Relaxed structures from a DFT study of interstitial Ni at the Si core of the basal 90° Shockley partial in SiC (P63mc)

They can include metastable forms and reference structures, such as a clean host or a free molecule. Learned potentials proposed many of the starting structures, and made any amorphous part.

The defect in the dipole's cell (C448NiSi448, charge -1, net moment 1 μB), relaxed in r2SCAN:
897
Lattice="19.5304 -20.1947 -1.4829 17.7455 20.1947 1.5496 0 0 12.3107" pbc="T T T"
C 7.017 -2.983 -0.084
Si 5.341 -2.255 -0.101
C 19.125 -17.967 -0.02
Si 20.917 -17.343 -0.026
C 15.7 -15.424 -0.001
C 20.995 -15.448 -0.005
Si 17.471 -14.802 0.001
Si 22.784 -14.822 -0.001
C 17.504 -12.908 0.018
C 22.82 -12.917 0.024
Si 15.738 -12.279 0.021
Si 21.045 -12.284 0.023
Si 26.392 -12.304 0.045
C 10.428 -10.425 0.026
C 15.735 -10.399 0.036
C 21.051 -10.39 0.04
C 26.401 -10.386 0.049
Si 13.96 -9.785 0.036
Si 19.27 -9.761 0.042
Si 24.62 -9.739 0.047
C 8.646 -7.96 0.005
Si 10.418 -7.364 0.038
C 31.831 -5.316 0.038
Si 6.938 -4.857 -0.032
Si 28.191 -4.555 0.034
C 33.786 -2.814 0.016
C 28.192 -2.593 0.005
Si 32.027 -2.145 0.011
C 13.935 -7.905 0.052
C 19.242 -7.866 0.058
C 24.613 -7.824 0.058
C 29.978 -7.816 0.053
Si 15.689 -7.263 0.06
Si 21.013 -7.232 0.061
Si 26.4 -7.164 0.06
C 10.409 -5.514 0.061
C 15.633 -5.379 0.082
C 20.948 -5.343 0.079
C 26.381 -5.244 0.07
Si 12.134 -4.823 0.083
Si 17.378 -4.729 0.084
Si 22.715 -4.694 0.086
C 12.078 -2.937 0.129
C 17.257 -2.837 0.105
C 22.558 -2.803 0.126
Si 15.466 -2.22 0.118
Si 20.749 -2.187 0.113
Si 26.212 -2.065 0.094
C 15.236 -0.334 0.144
C 20.534 -0.304 0.121
Si 18.74 0.324 0.117
Si 24.026 0.363 0.139
Si 10.318 -2.41 0.154
C 25.815 -0.225 0.217
Si 13.415 0.28 0.193
C 9.894 -0.575 0.45
C 8.31 -0.559 1.101
C 4.45 -2.878 1.45
Si 7.892 -2.394 1.442
C 2.949 -0.318 1.419
C 29.678 -0.192 1.399
Si 4.771 0.294 1.368
C 4.949 2.186 1.433
Si 6.784 2.772 1.44
Si 18.26 -17.332 1.52
C 23.666 -15.467 1.534
C 18.339 -15.44 1.536
Si 14.837 -14.782 1.54
Si 20.118 -14.811 1.538
Si 7.767 -7.357 1.538
C 7.781 -5.5 1.521
C 31.026 -2.755 1.546
Si 2.729 -2.214 1.456
Si 34.703 -2.184 1.546
Si 29.225 -2.041 1.524
C 34.924 -0.29 1.525
Si 36.713 0.334 1.521
Si 31.453 0.383 1.479
C 31.607 2.276 1.526
Si 33.376 2.881 1.532
Si 28.174 3.01 1.54
C 6.825 4.682 1.495
Si 10.432 10.451 1.544
C 15.806 12.311 1.533
C 21.103 12.28 1.534
Si 17.59 12.932 1.53
Si 22.874 12.882 1.535
Si 12.249 12.982 1.533
C 17.657 14.823 1.511
C 22.914 14.759 1.512
Si 14.119 15.488 1.513
Si 19.446 15.451 1.504
C 19.574 17.348 1.475
Si 17.833 17.996 1.481
C 14.859 -12.897 1.556
C 20.155 -12.911 1.558
C 25.493 -12.938 1.577
Si 13.091 -12.28 1.558
Si 18.385 -12.284 1.56
Si 23.716 -12.289 1.568
C 13.086 -10.412 1.571
C 18.387 -10.395 1.577
C 23.726 -10.384 1.582
Si 11.311 -9.816 1.568
Si 16.611 -9.768 1.578
Si 21.942 -9.751 1.582
Si 27.293 -9.735 1.592
C 11.298 -7.952 1.577
C 16.581 -7.878 1.596
C 21.923 -7.848 1.597
C 27.298 -7.808 1.597
Si 13.048 -7.304 1.593
Si 18.343 -7.245 1.6
Si 23.703 -7.203 1.6
Si 29.084 -7.156 1.59
C 13.011 -5.429 1.617
C 18.279 -5.358 1.619
C 23.656 -5.306 1.615
C 29.099 -5.227 1.581
Si 9.541 -4.922 1.601
Si 14.742 -4.755 1.625
Si 20.036 -4.715 1.622
Si 30.937 -4.652 1.571
Si 25.441 -4.635 1.618
C 19.899 -2.824 1.645
C 25.34 -2.742 1.641
Si 18.099 -2.202 1.647
Si 23.468 -2.153 1.644
C 10.506 2.087 1.646
C 15.924 2.204 1.642
C 21.237 2.229 1.627
C 26.436 2.376 1.617
Si 12.297 2.773 1.643
Si 17.688 2.839 1.629
Si 22.983 2.869 1.621
C 12.233 4.677 1.601
C 17.607 4.728 1.603
C 22.917 4.755 1.598
C 28.182 4.862 1.553
Si 8.629 5.295 1.56
Si 14.017 5.336 1.599
Si 19.373 5.365 1.598
Si 24.666 5.414 1.587
Si 29.952 5.443 1.552
C 8.639 7.227 1.554
C 13.99 7.244 1.576
C 19.336 7.258 1.578
C 24.643 7.288 1.575
C 29.955 7.314 1.567
Si 12.204 7.872 1.568
Si 17.557 7.881 1.575
Si 22.87 7.886 1.575
Si 28.179 7.91 1.568
C 12.208 9.784 1.551
C 17.552 9.771 1.556
C 22.858 9.76 1.561
Si 15.778 10.41 1.551
Si 21.091 10.392 1.554
Si 26.397 10.37 1.566
C 9.558 -3.091 1.664
C 14.638 -2.862 1.654
Si 12.858 -2.261 1.677
C 17.889 -0.317 1.656
C 23.191 -0.279 1.673
Si 16.085 0.31 1.673
Si 21.395 0.336 1.653
C 12.566 -0.378 1.759
Si 26.636 0.521 1.799
Si 10.699 0.186 1.889
Si 7.496 0.208 2.749
C 5.629 -0.36 2.878
Si 28.839 0.536 2.882
Si 20.916 -17.343 3.05
Si 6.938 -4.857 3.046
C 7.017 -2.983 2.994
Si 5.342 -2.255 2.977
C 0.292 -0.303 2.987
C 32.269 -0.261 3.031
Si 2.094 0.322 2.968
C 7.689 2.108 2.969
C 2.258 2.215 2.989
Si 4.067 2.83 2.981
Si 5.936 5.339 3.035
C 20.299 14.804 3.047
Si 22.078 15.419 3.043
Si 16.793 15.466 3.047
C 16.926 17.362 3.028
C 19.123 -17.968 3.054
C 15.697 -15.425 3.076
C 20.994 -15.449 3.072
Si 17.469 -14.803 3.078
Si 22.784 -14.822 3.077
C 17.503 -12.908 3.096
C 22.82 -12.917 3.101
Si 15.737 -12.28 3.098
Si 21.045 -12.284 3.1
Si 26.392 -12.305 3.123
C 10.427 -10.426 3.104
C 15.734 -10.4 3.113
C 21.052 -10.389 3.117
C 26.401 -10.387 3.128
Si 13.96 -9.786 3.114
Si 19.271 -9.76 3.119
Si 24.62 -9.739 3.125
C 8.646 -7.96 3.083
C 13.935 -7.906 3.13
C 19.244 -7.864 3.135
C 24.614 -7.824 3.137
C 29.976 -7.816 3.131
Si 10.418 -7.364 3.116
Si 15.689 -7.263 3.137
Si 21.016 -7.229 3.139
Si 26.4 -7.165 3.139
C 10.409 -5.514 3.139
C 31.824 -5.312 3.113
C 26.382 -5.248 3.149
Si 28.184 -4.56 3.119
C 33.761 -2.809 3.084
C 28.175 -2.591 3.095
Si 31.986 -2.145 3.078
Si 34.062 0.348 3.054
C 34.224 2.241 3.069
C 29.014 2.391 3.064
Si 9.544 2.697 3.138
Si 30.774 2.935 3.068
C 9.529 4.632 3.117
C 14.929 4.713 3.143
C 20.269 4.737 3.139
C 25.546 4.817 3.129
C 30.817 4.812 3.087
Si 11.319 5.303 3.131
Si 16.704 5.356 3.137
Si 22.028 5.376 3.133
Si 27.302 5.453 3.099
C 11.311 7.226 3.109
C 16.669 7.254 3.116
C 21.994 7.263 3.116
C 27.295 7.316 3.106
Si 9.532 7.876 3.094
Si 14.884 7.877 3.112
Si 20.219 7.881 3.113
Si 25.52 7.9 3.111
C 9.538 9.797 3.083
C 14.884 9.775 3.093
C 20.209 9.765 3.096
C 25.511 9.763 3.105
Si 13.107 10.423 3.088
Si 18.44 10.403 3.091
Si 23.739 10.378 3.097
C 13.133 12.332 3.074
C 18.463 12.298 3.071
C 23.741 12.253 3.079
Si 14.927 12.947 3.07
Si 20.239 12.915 3.069
C 14.992 14.84 3.054
C 15.632 -5.379 3.159
C 20.955 -5.339 3.155
Si 12.134 -4.823 3.16
Si 17.377 -4.73 3.161
Si 22.726 -4.69 3.158
C 12.078 -2.937 3.206
C 17.252 -2.838 3.181
C 22.598 -2.8 3.177
Si 10.318 -2.41 3.232
Si 15.463 -2.22 3.195
Si 20.769 -2.187 3.176
Si 26.212 -2.068 3.185
C 15.234 -0.334 3.221
C 20.54 -0.305 3.184
Si 18.743 0.322 3.187
Si 24.024 0.362 3.223
C 13.235 2.173 3.194
C 18.59 2.216 3.169
C 23.859 2.256 3.167
Si 15.008 2.821 3.176
Si 20.346 2.85 3.161
Si 25.573 2.95 3.155
C 25.812 -0.222 3.3
Si 13.414 0.28 3.271
C 9.894 -0.575 3.528
C 8.31 -0.559 4.179
Si 4.771 0.294 4.447
C 4.45 -2.878 4.528
Si 7.892 -2.393 4.52
Si 2.729 -2.214 4.533
C 2.95 -0.318 4.497
C 29.63 -0.184 4.473
C 4.949 2.186 4.511
Si 6.784 2.772 4.518
Si 18.261 -17.331 4.595
C 23.666 -15.467 4.611
C 18.34 -15.439 4.613
Si 14.837 -14.782 4.618
Si 20.119 -14.81 4.615
C 14.859 -12.897 4.634
C 20.156 -12.911 4.635
Si 13.091 -12.282 4.636
Si 18.386 -12.283 4.637
Si 23.716 -12.288 4.645
C 13.086 -10.413 4.649
Si 11.311 -9.816 4.646
Si 7.767 -7.358 4.616
C 7.781 -5.5 4.599
Si 30.934 -4.648 4.649
C 31.018 -2.751 4.625
Si 34.7 -2.184 4.613
Si 29.212 -2.036 4.61
C 34.917 -0.29 4.588
Si 36.71 0.334 4.591
Si 31.425 0.384 4.554
C 31.599 2.275 4.601
Si 33.371 2.879 4.608
Si 28.17 3.003 4.621
C 6.825 4.682 4.572
C 28.18 4.857 4.63
Si 8.629 5.295 4.638
Si 29.949 5.44 4.63
C 8.639 7.227 4.632
C 29.955 7.312 4.644
Si 12.204 7.872 4.646
Si 28.179 7.908 4.647
C 12.208 9.784 4.628
C 17.552 9.771 4.633
C 22.858 9.76 4.638
Si 10.431 10.45 4.622
Si 15.779 10.409 4.629
Si 21.091 10.392 4.632
Si 26.397 10.37 4.644
C 15.807 12.309 4.611
C 21.103 12.279 4.612
Si 17.591 12.931 4.607
Si 22.874 12.882 4.613
Si 12.248 12.983 4.61
C 17.658 14.822 4.588
C 22.914 14.759 4.59
Si 14.112 15.489 4.588
Si 19.447 15.45 4.582
C 19.577 17.347 4.552
Si 17.837 17.996 4.557
C 25.492 -12.938 4.655
C 18.387 -10.395 4.653
C 23.726 -10.384 4.66
Si 16.611 -9.768 4.655
Si 21.941 -9.751 4.659
Si 27.293 -9.735 4.671
C 11.298 -7.953 4.655
C 16.581 -7.878 4.673
C 21.922 -7.849 4.675
C 27.297 -7.808 4.676
Si 13.048 -7.304 4.67
Si 18.344 -7.245 4.677
Si 23.703 -7.204 4.678
Si 29.083 -7.155 4.67
C 13.011 -5.429 4.695
C 18.28 -5.358 4.695
C 23.654 -5.307 4.693
C 29.097 -5.223 4.661
Si 9.541 -4.922 4.679
Si 14.742 -4.755 4.703
Si 20.037 -4.715 4.696
Si 25.439 -4.638 4.695
C 9.558 -3.091 4.742
C 14.638 -2.862 4.733
C 19.901 -2.823 4.708
C 25.333 -2.747 4.721
Si 18.1 -2.202 4.716
Si 23.46 -2.154 4.716
C 17.89 -0.316 4.728
C 23.16 -0.281 4.738
Si 16.085 0.31 4.748
Si 21.379 0.336 4.722
C 10.506 2.087 4.724
C 15.924 2.204 4.718
C 21.232 2.23 4.703
C 26.431 2.373 4.699
Si 12.297 2.773 4.721
Si 17.687 2.839 4.704
Si 22.977 2.872 4.699
C 12.234 4.676 4.679
C 17.607 4.728 4.68
C 22.915 4.757 4.676
Si 14.017 5.336 4.676
Si 19.373 5.365 4.674
Si 24.664 5.415 4.667
C 13.99 7.243 4.654
C 19.336 7.258 4.655
C 24.642 7.289 4.654
Si 17.557 7.88 4.652
Si 22.869 7.887 4.652
Si 12.858 -2.261 4.755
C 12.566 -0.378 4.837
Si 26.602 0.515 4.891
Si 10.699 0.186 4.967
Si 7.496 0.208 5.827
C 5.629 -0.36 5.956
Si 2.091 0.322 6.044
Si 28.817 0.533 6.004
C 7.689 2.108 6.047
C 19.124 -17.967 6.131
Si 20.916 -17.343 6.127
C 20.995 -15.448 6.149
Si 6.938 -4.857 6.124
C 7.017 -2.983 6.072
Si 5.342 -2.255 6.054
Si 32.016 -2.144 6.143
C 32.287 -0.259 6.088
Si 34.069 0.35 6.12
C 2.256 2.215 6.066
C 34.227 2.242 6.143
C 29.015 2.39 6.143
Si 4.066 2.83 6.058
Si 30.774 2.934 6.146
Si 5.936 5.339 6.113
C 13.133 12.332 6.15
C 18.463 12.298 6.149
Si 14.927 12.947 6.146
Si 20.239 12.915 6.147
C 14.991 14.841 6.127
C 20.299 14.804 6.125
Si 22.078 15.419 6.121
Si 16.793 15.466 6.122
C 16.924 17.362 6.097
C 15.703 -15.421 6.153
Si 17.473 -14.8 6.155
Si 22.784 -14.822 6.154
C 17.504 -12.907 6.173
C 22.82 -12.917 6.179
Si 15.738 -12.28 6.175
Si 21.045 -12.284 6.177
Si 26.392 -12.304 6.201
C 10.427 -10.426 6.182
C 15.735 -10.399 6.191
C 21.051 -10.39 6.194
C 26.401 -10.386 6.207
Si 13.96 -9.786 6.191
Si 19.27 -9.761 6.196
Si 24.62 -9.739 6.202
C 8.647 -7.96 6.161
C 13.936 -7.906 6.207
C 19.242 -7.865 6.212
C 24.613 -7.824 6.215
C 29.977 -7.815 6.208
Si 10.418 -7.364 6.193
Si 15.689 -7.262 6.214
Si 21.013 -7.232 6.216
Si 26.4 -7.163 6.217
C 10.409 -5.514 6.216
C 15.633 -5.378 6.236
C 20.948 -5.342 6.232
C 31.828 -5.313 6.186
C 26.379 -5.244 6.228
Si 12.134 -4.823 6.238
Si 17.379 -4.729 6.238
Si 22.715 -4.694 6.233
Si 28.186 -4.551 6.206
C 22.56 -2.803 6.234
C 33.78 -2.811 6.151
C 28.181 -2.58 6.19
Si 20.749 -2.186 6.244
C 18.585 2.217 6.246
C 23.848 2.259 6.245
Si 9.544 2.697 6.216
Si 20.339 2.852 6.237
Si 25.568 2.947 6.234
C 9.529 4.632 6.195
C 14.93 4.713 6.221
C 20.266 4.739 6.216
C 25.544 4.814 6.209
C 30.817 4.811 6.165
Si 11.319 5.303 6.208
Si 16.704 5.355 6.215
Si 22.025 5.38 6.21
Si 27.302 5.446 6.18
C 11.311 7.226 6.187
C 16.669 7.254 6.194
C 21.993 7.265 6.193
C 27.295 7.312 6.184
Si 9.532 7.875 6.172
Si 14.884 7.876 6.189
Si 20.218 7.881 6.191
Si 25.52 7.898 6.19
C 9.538 9.797 6.161
C 14.884 9.775 6.171
C 20.208 9.765 6.174
C 25.511 9.762 6.183
Si 13.107 10.423 6.165
Si 18.44 10.403 6.169
Si 23.739 10.378 6.175
C 23.741 12.252 6.157
C 12.078 -2.937 6.285
C 17.258 -2.836 6.257
Si 10.318 -2.41 6.31
Si 15.466 -2.219 6.272
Si 26.195 -2.067 6.272
C 15.237 -0.333 6.298
C 20.526 -0.303 6.258
C 25.72 -0.238 6.333
Si 13.415 0.28 6.348
Si 18.736 0.324 6.263
Si 23.969 0.364 6.286
C 13.236 2.173 6.272
Si 15.009 2.821 6.254
C 9.894 -0.575 6.606
C 8.31 -0.559 7.257
C 29.712 -0.162 7.542
Si 4.77 0.294 7.524
C 4.449 -2.878 7.605
Si 7.892 -2.393 7.598
Si 2.727 -2.214 7.61
C 2.947 -0.317 7.574
Si 31.473 0.395 7.621
C 4.948 2.186 7.588
Si 6.783 2.772 7.595
C 19.574 17.348 7.629
Si 17.832 17.996 7.632
C 18.033 19.893 7.611
Si 18.265 -17.33 7.674
C 23.666 -15.467 7.689
C 18.342 -15.438 7.691
Si 14.842 -14.778 7.696
Si 20.12 -14.81 7.692
C 14.861 -12.895 7.712
C 20.157 -12.911 7.713
C 25.492 -12.938 7.732
Si 13.092 -12.281 7.713
Si 18.387 -12.282 7.715
Si 23.716 -12.288 7.723
C 13.087 -10.412 7.726
C 18.387 -10.394 7.731
C 23.725 -10.383 7.738
Si 11.311 -9.816 7.723
Si 16.611 -9.768 7.733
Si 21.939 -9.754 7.737
Si 27.293 -9.731 7.749
C 11.298 -7.952 7.732
Si 7.767 -7.358 7.694
Si 13.049 -7.304 7.748
Si 29.086 -7.148 7.746
C 7.781 -5.5 7.677
C 29.106 -5.221 7.736
Si 30.946 -4.641 7.722
C 25.215 -2.781 7.746
C 31.085 -2.75 7.677
Si 34.7 -2.183 7.691
Si 29.303 -2.025 7.681
C 34.916 -0.288 7.664
Si 36.709 0.335 7.668
C 31.616 2.284 7.678
Si 33.382 2.886 7.685
Si 28.175 2.987 7.7
C 6.825 4.682 7.65
C 28.18 4.846 7.712
Si 8.629 5.295 7.716
Si 24.663 5.413 7.747
Si 29.949 5.437 7.709
C 8.638 7.227 7.71
C 13.991 7.243 7.731
C 19.336 7.258 7.733
C 24.642 7.288 7.732
C 29.954 7.31 7.722
Si 12.204 7.872 7.723
Si 17.557 7.881 7.73
Si 22.869 7.886 7.73
Si 28.179 7.907 7.724
C 12.208 9.784 7.706
C 17.552 9.771 7.711
C 22.857 9.76 7.716
Si 15.778 10.41 7.706
Si 21.091 10.392 7.71
Si 26.397 10.369 7.721
Si 10.431 10.451 7.699
C 15.806 12.311 7.688
C 21.103 12.279 7.69
Si 17.59 12.932 7.685
Si 22.874 12.881 7.691
Si 12.248 12.984 7.685
C 17.657 14.824 7.665
C 22.914 14.759 7.668
Si 14.116 15.49 7.662
Si 19.446 15.451 7.659
C 16.581 -7.878 7.75
C 21.917 -7.854 7.753
C 27.299 -7.802 7.754
Si 18.343 -7.245 7.754
Si 23.695 -7.211 7.756
C 13.012 -5.429 7.773
C 18.279 -5.357 7.773
C 23.637 -5.322 7.77
Si 9.541 -4.922 7.756
Si 14.743 -4.755 7.78
Si 20.036 -4.714 7.775
Si 25.413 -4.657 7.767
C 9.558 -3.091 7.82
C 14.64 -2.861 7.81
C 19.904 -2.821 7.79
Si 12.86 -2.261 7.832
Si 18.101 -2.201 7.797
Si 23.386 -2.152 7.771
C 17.891 -0.315 7.809
C 23.128 -0.275 7.817
Si 16.086 0.31 7.827
Si 21.358 0.341 7.8
C 10.506 2.087 7.802
C 15.924 2.204 7.797
C 21.221 2.233 7.78
C 26.436 2.351 7.772
Si 12.298 2.773 7.799
Si 17.687 2.839 7.783
Si 22.964 2.882 7.775
C 12.234 4.676 7.756
C 17.607 4.728 7.758
C 22.91 4.763 7.751
Si 14.017 5.336 7.754
Si 19.373 5.365 7.752
C 12.567 -0.378 7.915
Si 26.525 0.485 7.856
Si 10.7 0.186 8.045
Si 7.496 0.208 8.904
C 5.628 -0.36 9.034
C 7.017 -2.983 9.15
Si 5.341 -2.255 9.132
Si 2.09 0.323 9.122
Si 29.002 0.539 9.129
C 7.689 2.108 9.124
C 2.256 2.216 9.144
Si 4.066 2.83 9.136
C 19.125 -17.967 9.211
Si 20.917 -17.343 9.206
C 15.706 -15.418 9.232
C 20.995 -15.448 9.228
Si 17.475 -14.799 9.234
Si 22.785 -14.822 9.232
C 8.647 -7.96 9.238
Si 6.938 -4.857 9.201
C 33.782 -2.81 9.238
C 28.453 -2.615 9.239
Si 32.019 -2.141 9.23
C 32.298 -0.254 9.179
Si 34.078 0.351 9.203
C 34.233 2.244 9.222
C 29.032 2.392 9.228
Si 30.792 2.941 9.226
C 30.824 4.815 9.244
Si 5.936 5.339 9.191
Si 9.532 7.877 9.249
C 9.538 9.799 9.238
C 14.884 9.775 9.248
Si 13.107 10.424 9.242
Si 18.44 10.403 9.247
C 13.133 12.334 9.227
C 18.462 12.298 9.227
C 23.741 12.252 9.235
Si 14.926 12.949 9.223
Si 20.239 12.916 9.225
C 14.991 14.843 9.205
C 20.298 14.805 9.203
Si 22.077 15.419 9.198
Si 16.792 15.467 9.2
C 16.924 17.363 9.177
C 17.505 -12.905 9.251
C 22.82 -12.917 9.257
Si 15.739 -12.279 9.253
Si 21.045 -12.285 9.256
Si 26.392 -12.304 9.278
C 10.428 -10.425 9.259
C 15.735 -10.399 9.269
C 21.05 -10.391 9.273
C 26.401 -10.386 9.283
Si 13.96 -9.785 9.269
Si 19.269 -9.761 9.274
Si 24.621 -9.738 9.28
C 13.936 -7.905 9.285
C 19.24 -7.866 9.291
C 24.614 -7.821 9.292
C 29.978 -7.814 9.285
Si 10.418 -7.364 9.271
Si 15.689 -7.262 9.292
Si 21.011 -7.233 9.294
Si 26.402 -7.15 9.295
C 10.409 -5.513 9.294
C 15.633 -5.378 9.315
C 20.946 -5.343 9.311
C 31.83 -5.31 9.266
C 26.379 -5.217 9.306
Si 12.134 -4.823 9.316
Si 17.379 -4.729 9.317
Si 22.713 -4.698 9.315
Si 28.211 -4.513 9.275
C 17.258 -2.836 9.337
C 22.569 -2.801 9.336
Si 20.751 -2.184 9.334
C 20.53 -0.3 9.348
Si 18.737 0.324 9.347
C 18.585 2.217 9.326
C 23.827 2.279 9.319
Si 9.544 2.697 9.293
Si 15.009 2.821 9.332
Si 20.339 2.853 9.319
Si 25.567 2.927 9.313
C 9.529 4.632 9.272
C 14.93 4.713 9.299
C 20.266 4.739 9.296
C 25.544 4.803 9.284
Si 11.319 5.303 9.286
Si 16.704 5.356 9.293
Si 22.025 5.379 9.291
Si 27.3 5.445 9.256
C 11.311 7.227 9.264
C 16.669 7.254 9.272
C 21.992 7.265 9.272
C 27.294 7.311 9.261
Si 14.884 7.877 9.267
Si 20.218 7.881 9.269
Si 25.52 7.899 9.267
C 20.208 9.765 9.252
C 25.511 9.763 9.261
Si 23.739 10.378 9.253
C 12.079 -2.937 9.362
Si 10.318 -2.41 9.387
Si 15.467 -2.219 9.35
Si 25.748 -2.08 9.351
Ni 27.431 -0.899 9.352
C 15.237 -0.333 9.377
C 25.631 -0.187 9.422
Si 13.416 0.28 9.426
Si 23.932 0.4 9.369
C 13.236 2.173 9.35
C 9.894 -0.575 9.684
C 8.31 -0.559 10.334
Si 4.769 0.294 10.601
C 4.449 -2.878 10.683
Si 7.892 -2.393 10.675
Si 2.727 -2.214 10.688
C 2.947 -0.317 10.651
C 34.92 -0.288 10.749
C 29.787 -0.169 10.697
Si 36.711 0.335 10.749
Si 31.517 0.396 10.74
C 4.948 2.186 10.666
Si 6.783 2.772 10.673
C 6.825 4.682 10.728
C 17.656 14.824 10.743
C 22.913 14.759 10.745
Si 14.117 15.491 10.743
Si 19.445 15.451 10.737
C 19.574 17.348 10.707
Si 17.832 17.997 10.711
C 18.031 19.893 10.689
Si 18.266 -17.33 10.754
C 23.666 -15.467 10.767
C 18.342 -15.438 10.77
Si 14.841 -14.778 10.773
Si 20.12 -14.81 10.771
C 14.861 -12.895 10.789
C 20.156 -12.911 10.791
C 25.492 -12.938 10.81
Si 13.092 -12.279 10.791
Si 18.386 -12.283 10.793
Si 23.716 -12.288 10.801
C 13.087 -10.411 10.804
C 18.387 -10.395 10.81
C 23.726 -10.383 10.815
Si 11.311 -9.816 10.801
Si 16.611 -9.768 10.811
Si 21.939 -9.754 10.815
Si 27.293 -9.731 10.824
C 11.298 -7.952 10.81
C 16.58 -7.878 10.829
C 21.917 -7.854 10.83
C 27.299 -7.802 10.829
Si 7.767 -7.357 10.771
Si 13.049 -7.304 10.825
Si 18.343 -7.245 10.833
Si 23.695 -7.211 10.833
Si 29.087 -7.149 10.823
C 7.781 -5.5 10.754
C 23.637 -5.322 10.85
C 29.109 -5.223 10.815
Si 9.541 -4.922 10.834
Si 30.95 -4.646 10.808
C 31.094 -2.757 10.803
Si 34.703 -2.183 10.775
Si 29.322 -2.029 10.776
C 31.627 2.288 10.762
C 26.445 2.353 10.845
Si 33.389 2.889 10.766
Si 28.176 3 10.779
C 12.234 4.677 10.834
C 17.607 4.728 10.837
C 22.912 4.762 10.835
C 28.183 4.856 10.786
Si 8.629 5.295 10.793
Si 14.017 5.336 10.832
Si 19.373 5.365 10.832
Si 24.664 5.412 10.821
Si 29.952 5.441 10.786
C 8.638 7.228 10.787
C 13.99 7.244 10.809
C 19.336 7.258 10.811
C 24.642 7.287 10.808
C 29.955 7.313 10.8
Si 12.204 7.873 10.801
Si 17.557 7.881 10.808
Si 22.869 7.885 10.808
Si 28.179 7.908 10.8
C 12.208 9.785 10.784
C 17.552 9.771 10.789
C 22.857 9.759 10.794
Si 15.778 10.41 10.784
Si 21.091 10.392 10.787
Si 26.397 10.37 10.799
Si 10.432 10.452 10.776
C 15.806 12.311 10.765
C 21.103 12.28 10.767
Si 17.59 12.932 10.762
Si 22.874 12.882 10.768
Si 12.249 12.986 10.764
C 13.012 -5.429 10.85
C 18.279 -5.358 10.852
Si 14.743 -4.755 10.858
Si 20.036 -4.715 10.855
Si 25.413 -4.655 10.86
C 9.558 -3.091 10.897
C 14.64 -2.861 10.888
C 19.903 -2.822 10.875
C 25.208 -2.78 10.943
Si 12.859 -2.261 10.91
Si 18.101 -2.201 10.878
Si 23.387 -2.153 10.908
C 17.892 -0.315 10.89
C 23.148 -0.276 10.918
Si 16.086 0.31 10.907
Si 21.37 0.34 10.896
C 10.506 2.087 10.879
C 15.924 2.204 10.876
C 21.226 2.233 10.863
Si 12.298 2.773 10.876
Si 17.687 2.839 10.863
Si 22.969 2.88 10.86
C 12.567 -0.378 10.992
Si 26.661 0.488 11.023
Si 10.7 0.186 11.122
Si 7.496 0.208 11.982
C 5.629 -0.36 12.111
Si 28.879 0.538 12.147
Si 2.091 0.323 12.201
C 7.689 2.108 12.202
C 2.257 2.215 12.222
Si 4.066 2.83 12.214
C 32.322 -0.261 12.283
Si 34.089 0.35 12.296
C 34.234 2.244 12.304
C 29.028 2.399 12.304
Si 30.785 2.941 12.303
C 9.529 4.632 12.35
C 30.823 4.817 12.321
Si 5.936 5.339 12.268
Si 27.303 5.451 12.331
C 11.311 7.227 12.342
C 16.669 7.254 12.349
C 27.295 7.316 12.338
Si 9.532 7.877 12.327
Si 14.884 7.877 12.345
Si 20.219 7.881 12.347
Si 25.52 7.899 12.344
C 9.538 9.799 12.316
C 14.884 9.775 12.326
C 20.208 9.765 12.329
C 25.511 9.763 12.338
Si 13.107 10.424 12.32
Si 18.44 10.403 12.324
Si 23.739 10.378 12.33
C 13.133 12.333 12.305
C 18.462 12.298 12.305
C 23.741 12.253 12.312
Si 14.926 12.948 12.302
Si 20.239 12.916 12.302
C 14.991 14.842 12.285
C 20.298 14.805 12.28
Si 22.077 15.419 12.276
Si 16.793 15.466 12.279
C 16.925 17.363 12.257
C 13.236 2.173 12.428
C 18.588 2.217 12.405
C 23.859 2.256 12.394
Si 9.544 2.697 12.371
Si 15.009 2.821 12.41
Si 20.342 2.852 12.399
Si 25.578 2.94 12.381
C 14.929 4.713 12.376
C 20.267 4.738 12.375
C 25.548 4.812 12.359
Si 11.319 5.303 12.363
Si 16.704 5.356 12.371
Si 22.026 5.379 12.37
C 21.993 7.265 12.351
C 18.032 19.893 13.77
